Calculated properties

## surface-bound C$_6$H$_6$ on the (110) facet of tungsten, 1.78 nm² of surface per periodic cell
r2SCAN+rVV10//rev-vdW-DF2 results
remark: not checked against measurements; at best metastable in rev-vdW-DF2; a forced packing, past saturation
average adsorption energy per adsorbate at a coverage of 3.4 nm⁻² (negative if bound): -1.82 eV

## C$_2$HO$_4$⁻ in water, singlet, protonated at carboxyl O; ligand, in any protonation state: oxalate
ωB97M-V/SMD//B3LYP-D4 with no outer waters results
charge of the most negative donor atom in the intrinsic atomic orbital basis: -0.72 e
most positive H atomic charge (IAO): 0.426 e

## the gas-phase reaction ZrCp(NH2)3 → ZrCp(NH2)2 + NH2
a collision-limit estimate on r2SCAN-D4//PBE0-D3(BJ) results
remark: not checked against measurements
upper-bound log10 k(p→∞) at 200 °C, with k in s⁻¹: -23.0
upper-bound log10 k(p→∞) at 300 °C, with k in s⁻¹: -15.8
upper-bound log10 k(p→∞) at 400 °C, with k in s⁻¹: -10.7

## O vacancy with added N near the amorphous SiO$_2$/amorphous InGaZnO$_4$ interface, a-InGaZnO$_4$ side of interface 1, d = 1.3 Å
r²SCAN results
remark: one site in one model; a lower structure may be missing; includes a wider rearrangement of the stack; not checked against measurements
E$_b$(N) at constant q = +2 (vs. free N atom, E$_b$ > 0 means bound): 1.60 eV

## 4H-SiC, molybdenum at an interstitial site, M$_{tot}$ = 3 μ_B at q = +3, M$_{tot}$ = 2 μ_B at q = +2
HISS results
remark: the spin is unsure; this method missed its lab check
(3+/2+) thermodynamic transition level above the valence band edge: 0.61 eV
(3+/2+) thermodynamic transition level below the conduction band edge: 3.07 eV

## hydroxylated monoclinic ZrO2(-111), with 4.5 bridging OH per nm², HfCl4 adsorbed on a full inhibitor layer of aniline (bound by aniline + OH* → C6H6N* + H2O; 2.3 per nm²), 1.33 nm² cell
HSE06-D3(BJ)//r2SCAN+rVV10 results
remark: not checked against measurements; includes a rearrangement of the surface
molecular E$_{ads}$, negative for exothermic adsorption: -1.93 eV

## (110)-oriented TiO$_2$/HfO$_2$ superlattice in the rutile structure, space group P$\bar{1}$, 2 cation layers alternating with 1, stress-free, rutile prototype axes with b ≥ a
PBEsol on r2SCAN+rVV10 geometries results
remark: not checked against measurements; the rutile cell can't hold a distortion that may lower it
average titanium Born charge along a: 5.31 e
mean Born charge of titanium in the b direction: 5.19 e
average Born effective charge of Ti along the c axis: 7.03 e
average hafnium Born charge along a: 5.96 e
mean Born charge of hafnium in the b direction: 6.07 e
average Born effective charge of Hf along the c axis: 6.17 e

## dysprosium-doped zinc blende AlN, 16.7 at.% on the cation sublattice, relaxed lattice parameters and positions (zero stress), one Al$_{40}$Dy$_8$N$_{48}$ SQS, no configurational averaging
r2SCAN+rVV10 results
average Bader charge per Al atom: 2.48 e
average Bader charge per Dy atom: 1.85 e
average Bader charge per N atom: -2.38 e

## glassy Si$_2$N$_2$O, reaction Si-O + H2 → Si-H + H-O of one molecule with one Si-O bond, scissile bond of 1.63 Å chosen to give a low-energy transition structure, attacked Si center bearing 3 O and 1 N, departing O 2-fold coordinated by Si with a bond angle of 120°
r2SCAN+rVV10 results
remark: a learned potential made the glass; the attacked bond doesn't fully break
ZPE correction to the barrier measured from the separated reactants (free gas and empty glass): 0.11 eV
ΔE$_{ZPE}$ for the reaction (starting from the free gas and the empty glass): 0.27 eV

## thermally activated (plasma-free) ALD of RuAl on RuAl(100) with Al termination, half-cycles in the order RuCl₄, AlH(CH₃)₂, doses: 10 Pa for 2 s then 100 Pa for 10 s, with 5 s purges
a mean-field microkinetic model on r2SCAN+rVV10//rev-vdW-DF2 (worse than guessing on published processes) results
remark: this model missed its lab check; growth from the precursor alone may be false; the precursor may be bound too weakly, as this method favours another spin; self-limited growth, off the film's composition, with solid C favoured
net number of Al atoms deposited per unit area per cycle at 200 °C: 0.00 atoms/nm²
net number of Ru atoms deposited per unit area per cycle at 200 °C: 4.3 atoms/nm²

## non-crystalline InGaZnO$_4$, O atom (neighbours Ga at 1.83 Å (which has 4 O), In at 2.18 Å (6 O), In at 2.21 Å (6 O); 3.71 Å from the defect) at an O vacancy holding one H (charge -1; as H on metal; the missing O was bonded to 1 In and 2 Ga; nearest metals Ga at 1.5 Å, Zn at 1.6 Å, Zn at 2.3 Å, Ga at 2.5 Å and Ga at 3.0 Å)
HSE06 on r2SCAN geometries results
remark: such values missed their lab check; a learned potential made the glass; metals trap two of the electrons, and in HSE06 such forms are almost never as stable as charge +1
NQCC C_Q for ¹⁷O: 5.05 MHz
quadrupolar asymmetry: 0.42

## Heusler InAg$_2$Li (Fm$\bar{3}$m), r²SCAN geometry
GGA-PBEsol results
average Fermi velocity: 12.8 ×10⁵ m/s

## AlN(0001) surface terminated by NH$_2$ on three quarters of the top Al and by NH$_3$ on the remaining quarter, reaction NH2* + BuSH → SBu* + NH3 (BuSH = butanethiol), A = 1.00 nm², P = 10 Pa
transition-state theory on rev-vdW-DF2//r2SCAN+rVV10 results
remark: this method missed its lab check on sticking probabilities; the polar slab has an unscreened field; the saddle may be that of another motion
log10 of the net rate per site in s⁻¹ at 150 °C, ignoring competing reactions: -18.1
log10 of the net rate per site in s⁻¹ at 250 °C, ignoring competing reactions: -14.7
log10 of the net rate per site in s⁻¹ at 350 °C, ignoring competing reactions: -12.3
log10 of the net rate per site in s⁻¹ at 450 °C, ignoring competing reactions: -10.6

## Mo(110) with one threefold-site O atom per two top-layer Mo atoms (2×1 periodicity), C atom (bonded to H and 2 C, and to 2 Mo of the surface) of intact adsorbed (benzene)(1,3-cyclohexadiene)ruthenium, adsorbed at an areal density of 0.89/nm²
RPBE ΔSCF on r2SCAN+rVV10 geometries results
remark: not checked against measurements; partly dissociated, with a bond stretched by over 18%; at best metastable, as a reacted form is lower
core-level C 1s binding-energy shift (relative to C bonded to H, 2 C and Ru in gaseous Ru(C6H6)(chd), 1.42, 1.42 and 2.21 Å from its heavy neighbours, after adding the adsorbate-free surface's work function): -1.26 eV

## ZrCl$_4$ on rutile SnO$_2$(110) with a fluorinated surface of 4.7 terminal and 4.7 bridging F per nm², intact molecule, surface coverage 0.78 nm^-2
RPBE-D3//r2SCAN+rVV10 results
remark: not checked against measurements; partly dissociated, with a bond stretched by over 18%; depends on the slab's thickness; a bond of the surface opens
E$_{ad}$ (negative values indicate attraction to the surface): -0.80 eV

## monoclinic (P21/c) HfO2 with Al on 6.25% of the cation sites and compensating vacancies on 1.56% of the O sites, clamped to the polar phase's (111) plane at 0% biaxial strain, in its own lowest orientation, one quasi-random Hf30Al2O63 cell
r2SCAN+rVV10 results
remark: the monoclinic phase is strongly distorted
⟨Z*⟩ of Al: 3.29 e
⟨Z*⟩ of Hf: 5.15 e
⟨Z*⟩ of O: -2.56 e

## gaseous RhH(PF3), name: hydrido(trifluorophosphine)rhodium
PBE0-D3(BJ)//ωB97X-D3(BJ) results
remark: not checked against measurements
vertical IP: 8.20 eV
IP_ad: 7.90 eV
vertical electron affinity: 0.69 eV
electron affinity E(optimized neutral) − E(optimized anion): 1.42 eV
negative-ion vertical detachment energy: 2.53 eV

## a-In-Zn-O (cation ratio In:Zn = 1:2), O atom (bonded to 2 In and 2 Zn at 1.98 to 2.49 Å), no defects, quench #2
r²SCAN results
remark: such values missed their lab check; a learned potential made the glass
NQCC C_Q for ¹⁷O: -2.47 MHz
quadrupolar asymmetry: 0.41

## reaction Ti(C$_6$H$_6$)$_2$(g) + 2 SiH$_2$I$_2$(g) → TiSi$_2$(s) + 2 C$_6$H$_6$(g) + 4 HI(g)
optB88-vdW//rev-vdW-DF2 results
remark: this method missed its lab check, putting depositions too far uphill
electronic energy change of the reaction, ΔE: 1.08 eV
free energy of reaction, ΔG$_r$, at 200 °C and a partial pressure of 1 bar for each gas: -0.79 eV
free energy of reaction, ΔG$_r$, at 300 °C and a partial pressure of 1 bar for each gas: -1.15 eV
free energy of reaction, ΔG$_r$, at 400 °C and a partial pressure of 1 bar for each gas: -1.50 eV

## zinc-blende InP, nitrogen–oxygen defect pair (N$_{\mathrm{P}}$–O$_{\mathrm{P}}$), charge 0, Cs symmetry, local vibrational mode: the 4th highest of 6
r²SCAN results
change in harmonic vibrational frequency upon ¹⁸O labeling of the ¹⁶O atom of the defect: -20.6 1/cm

## amorphous oxide with a metal composition of In:Ga:Zn = 1:1:4, O atom (neighbours Ga at 1.82 Å (which has 4 O), Zn at 1.96 Å (3 O), In at 2.15 Å (5 O); 2.82 Å from the defect) at interstitial H (charge 0; as H on metal; nearest metals Zn at 1.7 Å, Zn at 1.7 Å, Zn at 3.3 Å, Ga at 3.4 Å and In at 3.5 Å)
r²SCAN results
remark: a learned potential made the glass; the structure isn't a minimum in HSE06; this form is never the stable one in HSE06
s-like net spin within the atom's PAW radius: 0.001 electrons
p-orbital spin population in the atom's PAW sphere: 0.053 electrons

## amorphous HfO2 with 6.7 OH per nm², reaction O-H* + Hf(NMe2)4 → O-Hf(NMe2)3* + HNMe2 (Hf(NMe2)4 = tetrakis(dimethylamido)hafnium) at a full inhibitor layer of trichloro(propyl)silane (bound by Si(nPr)Cl3 + H* → SiC3H7Cl2* + HCl; 2.5 per nm²), less one molecule per cell,, 1.19 nm² cell
optB88-vdW//r2SCAN+rVV10 results
remark: not checked against measurements; a surface atom is drawn up, over an unknown barrier; from a constrained structure, not a true saddle; one patch of a glass that a learned potential made; the top may be a constrained point on the way into the layer
E$_{TS}$ − E(separated reactants): -0.18 eV
energy barrier with respect to the adsorbed state: 1.09 eV
E$_{TS}$(inhibited) − E$_{TS}$(uninhibited), each at its best site: 1.83 eV

## polar orthorhombic (Pca21) HfO2 with Sr on 3.12% of the cation sites and compensating vacancies on 1.56% of the O sites, clamped to the polar phase's (001) plane at +1% biaxial strain, in its own lowest orientation, one quasi-random Hf31SrO63 cell
HSE06 on r2SCAN+rVV10 geometries results
remark: not checked against measurements
relative energy (polar Pca2_1 film = 0): -2.3 meV per formula unit

## reaction in water with H$_2$O$_2$ and Ti(OH)$_3$(NHTi(OH)$_3$) as reactants and Ti(OH)$_3$(OOH) and Ti(OH)$_3$(NH$_2$) as products, in pure water, 1 M undissociated molecules, continuum solvation only
DLPNO-CCSD(T)/CBS//B3LYP-D4 plus ωB97M-V/SMD solvation results
remark: checked against only a few measurements
change in Gibbs energy on reaction at 25 °C: -76.2 kJ mol⁻¹

## amorphous oxide with a metal composition of In:Ga:Zn = 4:1:1, In atom (bonded to 5 O; to 6 O without the defect; 2.41 Å from the defect) at an O vacancy holding two H (charge +2; as one H on metal and a hydroxyl; the missing O was bonded to 3 In and 1 Zn; nearest metals Zn at 1.9 Å, In at 2.1 Å, In at 2.2 Å, In at 2.4 Å and In at 3.6 Å)
r²SCAN results
remark: such values missed their lab check, which had only other elements; a learned potential made the glass; the sign means little, as η is near 1
¹¹⁵In NMR quadrupolar coupling parameter C_Q: -191 MHz
quadrupolar asymmetry: 0.92

## alpha-quartz SiO$_2$, fluorine–sulfur defect pair (F$_{\mathrm{O}}$–S$_{\mathrm{O}}$), in the q = -1 charge state
r²SCAN results
remark: such values missed their lab check
initial-state O 1s core-level shift ΔE$_B$ with respect to the perfect crystal for the atom at 3.8 Å from the defect centre: -0.77 eV
initial-state O 1s core-level shift ΔE$_B$ with respect to the perfect crystal for the atom at 4.0 Å from the defect centre: -0.79 eV
initial-state O 1s core-level shift ΔE$_B$ with respect to the perfect crystal for the atom at 4.2 Å from the defect centre: -0.75 eV

## Si(100) 2×1 with each dimer OH-capped on one atom and H-capped on the other, the OH-capped atoms all on the same side of the row, and 3.4 Cl per nm² substituted for OH, simulation cell with a 1.18 nm² cross-section parallel to the surface
rev-vdW-DF2//r2SCAN+rVV10 results
remark: r2SCAN+rVV10 missed its lab check on level shifts
ΔE$_{vac}$ vs. the unmodified surface (referenced to the potential deep in the slab): 0.93 eV

## neutral In atom interacting with a neutral Ir atom in vacuum, lowest state found, E(AB) − E(A) − E(B)
scalar-relativistic Hartree-Fock results
remark: not checked against measurements
interaction energy at a separation of 0.9 Å: 467.5 eV
interaction energy at a separation of 1 Å: 296.7 eV

## Ge(100)-(2×1), with one OH and one H on each dimer, and every OH on the same side of the row, reaction O-H* + GaMe3 → O-GaMe2* + CH4 (first ligand exchange), 1.28 nm² cell
transition-state theory on ωB97M-V//r2SCAN+rVV10 with a CCSD(T) cluster correction results
remark: r2SCAN+rVV10 missed its lab check on barriers
log10 of the gas-surface reaction rate in s⁻¹ per free site at a reactant gas pressure of 1 Torr and 200 °C: -1.2
log10 of the gas-surface reaction rate in s⁻¹ per free site at a reactant gas pressure of 1 Torr and 300 °C: -1.0
log10 of the gas-surface reaction rate in s⁻¹ per free site at a reactant gas pressure of 1 Torr and 400 °C: -0.8
log₁₀ of the first-order rate constant for reaction from the adsorbed state, in s⁻¹, at 100 °C: -2.3
log₁₀ of the first-order rate constant for reaction from the adsorbed state, in s⁻¹, at 200 °C: 0.9
log₁₀ of the first-order rate constant for reaction from the adsorbed state, in s⁻¹, at 300 °C: 3.0

## ZnS (F$\bar{4}$3m), APB on (110), laterally shifted from the ideal geometry, 3% out-of-plane compression, constant-stress work term included
r²SCAN results
remark: not checked against measurements
fault energy per unit area: 2590 mJ/m²

## Al adatom on Al/Y-terminated C15 Al2Y(110), unreconstructed surface, lowest-energy termination
RPBE results
remark: the same calculation in r2SCAN missed its lab check on pure metals' adatoms; uses lower magnetic states in which it wasn't relaxed; this ideal face wouldn't be stable in equilibrium
migration barrier along [$\bar{1}$10]: 1.40 eV

## amorphous Na2Si2O5, reaction Si-O + H2O → Si-OH + H-O of one molecule with one Si-O bond, at one 1.58 Å bond picked as typical, with the attacked Si bonded to 4 O, and the leaving O to 1 Si and 3 Na at angles of 92°, 108° and 132° to the bond
PBE0-D3(BJ) on r2SCAN+rVV10 geometries results
remark: not checked against measurements; a learned potential made the glass; other bonds change too; the search is unsure in glasses with a metal
energy of the pre-reaction complex relative to the gas-phase molecule and the bare glass: 0.23 eV